DFT results

crystal  space group  method  result
GeRh2SiSr  P4/nmm, no. 129  r²SCAN  Rh 4d electron count per atom (filled states) 8.5; barycentre of the filled part of the Rh 4d band referenced to the Fermi energy -2.97 eV; Ge 4s electron count per atom (filled states) 1.5; barycentre of the filled part of the Ge 4s band referenced to the Fermi energy -8.96 eV; Ge 4p electron count per atom (filled states) 2.8; barycentre of the filled part of the Ge 4p band referenced to the Fermi energy -3.44 eV
AsClCu2O4  P2_1/m, no. 11  r2SCAN+U  Cu 3d electron count per atom (filled states) 9.2; copper 3d band centre (filled states only, valence band top at zero) -3.44 eV; As 4s electron count per atom (filled states) 0.5; arsenic 4s band centre (filled states only, valence band top at zero) -9.04 eV; As 4p electron count per atom (filled states) 1.2; arsenic 4p band centre (filled states only, valence band top at zero) -5.01 eV
FeHf4NiP2  Pm, no. 6  r²SCAN  P 3p electron count per atom (filled states) 3.8; barycentre of the filled part of the P 3p band referenced to the Fermi energy -4.64 eV
AuGe3La2  Fmmm, no. 69  r²SCAN  La 5d electron count per atom (filled states) 2.2; barycentre of the filled part of the La 5d band referenced to the Fermi energy -2.40 eV; La 4f electron count per atom (filled states) 0.2; barycentre of the filled part of the La 4f band referenced to the Fermi energy -2.07 eV; Au 5d electron count per atom (filled states) 9.5; barycentre of the filled part of the Au 5d band referenced to the Fermi energy -5.60 eV
CaO2Sr  P4/mmm, no. 123  r²SCAN  O 2p electron count per atom (filled states) 5.4; oxygen 2p band centre (filled states only, valence band top at zero) -1.00 eV
Cl6TlU  C2/m, no. 12  r2SCAN+U  Cl 3p electron count per atom (filled states) 5.2; chlorine 3p band centre (filled states only, valence band top at zero) -1.38 eV
As2BaCrPd  I-4m2, no. 119  r²SCAN  Ba 5p electron count per atom (filled states) 6.0; barycentre of the filled part of the Ba 5p band referenced to the Fermi energy -14.05 eV; Cr 3d electron count per atom (filled states) 5.0; barycentre of the filled part of the Cr 3d band referenced to the Fermi energy -2.14 eV; Pd 4d electron count per atom (filled states) 9.3; barycentre of the filled part of the Pd 4d band referenced to the Fermi energy -3.52 eV
Au8Mn  I4/mmm, no. 139  r²SCAN  Mn 3d electron count per atom (filled states) 5.4; barycentre of the filled part of the Mn 3d band referenced to the Fermi energy -3.72 eV; Au 5d electron count per atom (filled states) 9.8; barycentre of the filled part of the Au 5d band referenced to the Fermi energy -4.49 eV
CaCoPZn  P4/nmm, no. 129  r²SCAN  Co 3d electron count per atom (filled states) 8.0; barycentre of the filled part of the Co 3d band referenced to the Fermi energy -2.35 eV; Zn 3d electron count per atom (filled states) 10; barycentre of the filled part of the Zn 3d band referenced to the Fermi energy -7.38 eV; P 3p electron count per atom (filled states) 4.1; barycentre of the filled part of the P 3p band referenced to the Fermi energy -4.46 eV
Hf5Ru4Zn  P4/mmm  r²SCAN  Hf 5d electron count per atom (filled states) 3.0; barycentre of the filled part of the Hf 5d band referenced to the Fermi energy -2.90 eV; Ru 4d electron count per atom (filled states) 7.4; barycentre of the filled part of the Ru 4d band referenced to the Fermi energy -2.93 eV; Zn 3d electron count per atom (filled states) 9.9; barycentre of the filled part of the Zn 3d band referenced to the Fermi energy -7.55 eV
BaFe2Nb2(PO4)6  P21/c  r2SCAN+U  P 3p electron count per atom (filled states) 1.0; phosphorus 3p band centre (filled states only, valence band top at zero) -5.29 eV; O 2p electron count per atom (filled states) 5.0; oxygen 2p band centre (filled states only, valence band top at zero) -3.08 eV
MnO4Sc2  Fd-3m, no. 227  r2SCAN+U  Mn 3d electron count per atom (filled states) 5.2; manganese 3d band centre (filled states only, valence band top at zero) -1.90 eV; Sc 3d electron count per atom (filled states) 1.2; scandium 3d band centre (filled states only, valence band top at zero) -3.07 eV; O 2p electron count per atom (filled states) 5.1; oxygen 2p band centre (filled states only, valence band top at zero) -2.67 eV